GGA-PBEsol gives ordered Ga0.5Al0.5N in No. 156 (+1% biaxial strain in the (11-20) plane) a volume of 11 Å³/atom.